Compound	Space group	Case	Method	Result
PdS2O5	C2/c	(010)-plane biaxial strain: +1.2%	rev-vdW-DF2	calculated VBM–CBM gap 0.66 eV
ordered Cd0.125Hg0.875Te	R3m	-	r2SCAN	lattice parameter a 4.651 Å; cell length c 91.06 Å; ρ 7.411 g/cm³; avg. NN distance r_NN 2.846 Å
ordered Sr0.5Ca0.5Ti2O5	P1	(100)-plane biaxial strain: -2%	HSE06	longest Ti bond length in the first coordination shell 2.015 Å; strain along the (100) plane normal 1.382 %
La2AsPO8	I-4	+2% uniaxial strain along [100]	r2SCAN	strain energy E_s 1.620 meV per atom; tension-positive uniaxial stress 2.057 GPa